{"formula": "Rb₂C₆O₄Br₂·2H₂O", "sg": "P2₁/c", "xc": "r2SCAN and r2SCAN+rVV10", "total (electronic + ionic) dielectric constant": 5.4}